Simulation summary

- hafnium oxide (HfO$_{2}$) (Pca2$_{1}$, #29), complex formed by nitrogen on the oxygen site and zirconium on the hafnium site, charge 0, spin 1/2, on the O site with 3 Hf at a mean 2.10 Å, about C1 symmetry, nucleus: Hf with 1 N at 2.10 Å and 6 O at 2.11 to 2.24 Å, 2.1 Å from the atom with the most spin: HSE06 hybrid DFT (remark: the electron may be partly the host's own; the isotropic part lacks core polarization) ¹⁷⁷Hf principal hyperfine coupling constant (smallest in magnitude) -24.2 MHz, intermediate-magnitude principal value of the ¹⁷⁷Hf hyperfine tensor -25.9 MHz, principal component of A(¹⁷⁷Hf) with the largest absolute value -26.7 MHz